{"formula": "ZnF₂ (110)", "case": "top Zn atom (originally bonded to 5 F) carrying 1 tfac (the surface has 1 F fewer; tfac = trifluoroacetylacetonate), cell area 1.65 nm²", "xc": "r2SCAN+rVV10", "QTAIM charge of the Zn atom [e]": 1.53, "sum of the Bader charges of the ligands [e]": -0.70, "outward relaxation of the Zn atom [Å]": 0.17, "bond length from the Zn atom to its nearest bonded surface atom [Å]": 2.04, "number of surface bonds retained by the Zn atom": 5}